Simulation summary

amorphous InGaZnO4 of low density (4.75 g/cm³), O atom (bonded to 2 In and 1 Ga; 3.79 Å from the defect) at interstitial H (charge -1; as H on metal; nearest metals In at 1.8 Å, Ga at 3.0 Å, Ga at 3.0 Å, In at 3.0 Å and Zn at 3.1 Å) by DFT-r2SCAN (remark: such values missed their lab check; a learned potential made the glass; usually not the lowest form at this charge) → ¹⁷O quadrupole coupling constant (C_Q) 4.51 MHz, asymmetry parameter η of the electric field gradient tensor 0.76